* amorphous InGaZnO4 of low density (5.24 g/cm³), O atom (neighbours Ga at 1.87 Å (which has 4 O), Ga at 1.91 Å (5 O), In at 2.14 Å (4 O); 3.65 Å from the defect) at an O vacancy (charge 0; the missing O was bonded to 2 In and 2 Zn; nearest metals In at 2.1 Å, In at 2.1 Å, Zn at 2.5 Å, Zn at 2.6 Å and Ga at 3.7 Å), 1 eV broadening, energy scale calibrated to ZnO's measured peak: LAK with a full core hole on r2SCAN geometries (remark: such values missed their lab check; a learned potential made the glass; includes a lasting rearrangement of the glass) O K-edge onset energy (σ = 0.25 Mb) 531.92 eV, centroid energy of the O K-edge absorption spectrum between 528 and 548 eV 538.76 eV, location of the 1st of 3 maxima in the O K-edge absorption cross-section 535.3 eV, energy position of oxygen K-edge XANES peak 2 of 3 536.9 eV, O K-edge XAS peak energy E_peak (3rd of 3) 539.5 eV